First-principles data

- non-polar orthorhombic (Pbcn) HfO2 with Mg on 6.25% of the cation sites and compensating vacancies on 3.12% of the O sites, stress-free, one quasi-random Hf30Mg2O62 cell: HSE06 on r2SCAN+rVV10 geometries (remark: not checked against measurements) top of the occupied states relative to that of the polar Pca2_1 phase, anion-aligned -0.25 eV, CBM position referenced to the CBM of the polar Pca21 phase, using anion alignment -0.17 eV
- polar orthorhombic HfO2 with Te substituting for 6.25% of the cations, zero external stress, one Hf30Te2O64 SQS supercell, one domain, index 1 for the long axis and 3 for the polar axis, pointing along P relative to fluorite: LDA (remark: not checked against measurements) piezoelectric tensor element e33 -1.19 C/m², piezoelectric tensor element e31 -1.37 C/m², piezoelectric tensor element e32 -1.25 C/m², piezoelectric tensor element e15 -0.21 C/m², piezoelectric tensor element e24 0.64 C/m²
- isolated system of one neutral neon atom and one neutral manganese atom, lowest state found, E(AB) − E(A) − E(B): scalar-relativistic MP2 (remark: not checked against measurements) interaction energy at a separation of 0.4 Å 1021.9 eV, interaction energy at a separation of 0.45 Å 715.4 eV, interaction energy at a separation of 0.5 Å 511.0 eV, interaction energy at a separation of 0.6 Å 279.3 eV, interaction energy at a separation of 0.7 Å 167.6 eV, interaction energy at a separation of 0.8 Å 108.5 eV
- bare TiN(100), MoO2Cl2 adsorbed on a full inhibitor layer of trimethoxy(phenyl)silane (bound by SiPh(OMe)3 → SiC8H11O2* + CH3O*; 1.1 per nm²), 1.78 nm² cell, gas at 10 Pa: transition-state theory on rev-vdW-DF2//r2SCAN+rVV10 (remark: not checked against measurements; its electronic state is in doubt; with estimated vibrations) log10 of the fractional coverage of physisorbed or chemisorbed intact molecules in equilibrium with the gas at 400 °C, not counting reactions 0.0
- gaseous NbF3, 10 Pa in 100 Pa N2: unimolecular rate theory on CCSD(T)//PBE0-D3(BJ) (remark: the same calculation in ωB97M-V missed its lab check on main-group rates; a ground state's spin is unsure) common logarithm of the upper bound to the total one-step unimolecular thermal decomposition rate in s⁻¹ at 100 °C -61.3, common logarithm of the upper bound to the total one-step unimolecular thermal decomposition rate in s⁻¹ at 200 °C -45.6, common logarithm of the upper bound to the total one-step unimolecular thermal decomposition rate in s⁻¹ at 300 °C -35.4, common logarithm of the upper bound to the total one-step unimolecular thermal decomposition rate in s⁻¹ at 400 °C -28.3
- Cl substituting for Si at the coincidence interface of B20 CoSi(001) with Ti-terminated TiN(111), one solute atom per 1.15 nm², matched at 6:15 surface cells, rotated by 0°, TiN strained by 1.5% and -2.4%: r²SCAN (remark: this method missed its lab check; an idealized interface, with no sites tried inside the TiN; may not be fully relaxed; the host has moments that may be an artifact; the interface was relaxed in a higher electronic state; the conductor would break within itself first) ΔW_sep per solute atom (Rice-Wang), solute on the TiN fracture surface, negative for embrittlement -3.61 eV, change in work of separation per unit area, solute on the TiN fracture surface -0.50 J/m2
- gas-phase dissociative ionization e⁻ + Ga(MeCp)Me2 → GaMe2 + MeCp⁺ + 2 e⁻: r2SCAN-D4//ωB97X-D3(BJ) (remark: not checked against measurements; a ground state's spin is unsure) thermodynamic threshold (T = 0 K) 10.60 eV
- IGZO in P2/m, V_Ga, -3 charge state, Ga and Zn arranged in ordered rows: r²SCAN mean Bader charge per atom for 2 Ga atoms lying 3.3 Å from the defect center 1.91 e, mean Bader charge per atom for 2 In atoms lying 3.6 Å from the defect center 1.92 e